First-principles data

Compound  System  Functional  Remark  QCC C_Q for In-115 [MHz]
melt-quenched amorphous InGaZnO4 (quench rate 270 K/ps)  In atom (bonded to 6 O; to 5 O without the defect; 3.29 Å from the defect) at interstitial H (charge -1; as H on metal; nearest metals In at 1.8 Å, Zn at 2.0 Å, Zn at 2.5 Å, Ga at 3.2 Å and Zn at 3.2 Å)  LAK on r2SCAN geometries  such values missed their lab check, which had only other elements; a learned potential made the glass; usually not the lowest form at this charge; includes a lasting rearrangement of the glass; the sign means little, as η is near 1  198